Calculated properties

* Al3NPAs [Imm2]: DFT-PBEsol (remark: doubtful: the result may have an error that comes from the set-up or the analysis) average Al-site bond length (first coordination sphere) 2.216 Å
* PtNi3Al4 [Pm]: DFT-PBE (remark: doubtful: the result may have an error that comes from the set-up or the analysis) average Al-site bond length (first coordination sphere) 2.544 Å
* Al$_4$N$_2$PAs [Pm]: DFT-PBEsol average Al-site bond length (first coordination sphere) 2.063 Å
* Al5N2Sb2As [C2]: DFT-PBEsol average Al-site bond length (first coordination sphere) 1.955 Å
* theta-Al$_2$O$_3$: DFT-PBEsol average Al-site bond length (first coordination sphere) 1.865 Å
* Al$_3$N$_2$P [P3m1]: DFT-r2SCAN (remark: doubtful: the result may have an error that comes from the set-up or the analysis) average Al-site bond length (first coordination sphere) 2.021 Å
* ScAlO$_3$ [Cm]: DFT-PBE average Al-site bond length (first coordination sphere) 1.914 Å